{"compound": "low-density amorphous InGaZnO4 (5.24 g/cm³)", "system": "O atom (bonded to 1 In and 2 Zn; 3.88 Å from the defect) at an O vacancy holding one H (charge +1; as H on metal; the missing O was bonded to 2 In and 2 Zn; nearest metals In at 2.2 Å, Zn at 2.3 Å, Zn at 3.2 Å, In at 3.3 Å and Ga at 3.5 Å)", "method": "r2SCAN", "remark": "not checked against measurements; a learned potential made the glass; includes a lasting rearrangement of the glass; without the cell's charged background, about 0.2 eV higher per unit of positive charge; with the core hole its sign may differ", "O 1s binding energy shift in the initial-state approximation, relative to the O mean in the pristine film [eV]": -0.26, "defect-induced initial-state shift in the O 1s binding energy of the same atom [eV]": 0.49}